According to r²SCAN, Ni at the (11-23)[1-100] symmetric tilt grain boundary in hcp Ru (substituting on the most open Ru site, one solute atom per 0.83 nm²) (remark: this method missed its lab check) has an E$_{seg}$ relative to a substitutional site in bulk Ru (negative if bound) of -0.29 eV.